{"compound": "CsSiN2H", "space_group": "C2/c", "method": "r2SCAN+rVV10", "total magnetic moment per atom [μB per atom]": 0.00}
{"compound": "CoPt4CuAl2", "space_group": "P4/mmm", "method": "r2SCAN", "mass per unit volume [g/cm^3]": 14.41, "formation energy with respect to competing phases [meV atom⁻¹]": 23, "E_coh per atom [eV atom⁻¹]": 5.51, "total DOS at the Fermi energy [per eV per atom]": 0.32}
{"compound": "ordered In0.5Al0.5F3", "space_group": "R-3", "method": "r2SCAN+rVV10", "maximum eigenvalue of the hole effective-mass tensor [mₑ]": 6.88, "vertical energy spacing from the valence band edge to the next band below [eV]": 0.12, "minimum CB to CB+1 separation ΔE_min around the CBM [eV]": 5.00, "closest approach in energy of the top valence band to the next lower band around the VBM [eV]": 0.00}
{"compound": "NbICl", "space_group": "F-43m", "method": "HSE06+D3", "total magnetic moment per atom [μB per atom]": 0.00}
{"compound": "orthorhombic lanthanum scandate", "method": "r2SCAN", "total magnetic moment per atom [μB per atom]": 0.00}
{"compound": "Ca4Bi2Se", "space_group": "I-42d", "method": "HSE06", "calculated direct gap Eg^dir [eV]": 1.39}
{"compound": "Li2MgS2", "space_group": "P-3m1", "method": "HSE06", "calculated direct gap Eg^dir [eV]": 4.92}
{"compound": "YRu", "space_group": "Pm-3m", "method": "PBE", "total magnetic moment per atom [μB per atom]": 0.00}